[r2SCAN+rVV10] film of Au(111) on B6P(0001) (remark: this method failed a lab check: work of separation): interfacial work of separation = 3.23 J m-2